First-principles data

At the PBEsol ΔSCF on r2SCAN+rVV10 geometries level, a surface Al atom (bonded to 3 N, and to Cl of the adsorbate; level with the adsorbate-free surface's top heavy atom) beside intact adsorbed SiHCl3 on bare AlN(10-10) (coverage 1.08 per nm²) (remark: its lab check passed, but had no case like this; partly dissociated, with a bond stretched by over 18%; its calibration, in a metal, may not carry over; at best metastable, as a reacted form is lower) shows a core-level Al 2p3/2 binding energy (from the vacuum level of the adsorbate-free surface, calibrated to one measured line) of 77.94 eV.